| Crystal | Case | Method | Remark | Result |
|---|---|---|---|---|
| Ga on Hf's site near the interface of amorphous HfO2 on amorphous In3GaZn2O8 | 5.8 Å into the amorphous HfO2 from interface 2, at a site bonded to 6 O | HISS | one site in one model; a metastable level in HSE06; the same calculation in HSE06 missed its lab check | trap energy ET − EV for the 0/-1 transition, with respect to the a-In3GaZn2O8 valence band 1.51 eV |
| N_O with added H near the a-Al2O3/a-In3GaZn2O8 interface | z = 0.1 Å into amorphous In3GaZn2O8, with z = 0 at interface 1 | TASK | one site in one model; one charge is only metastable; the glass itself may hold the carrier; the same calculation in HSE06 missed its lab check | trap energy ET − EV for the +1/0 transition, with respect to the a-In3GaZn2O8 valence band -0.47 eV |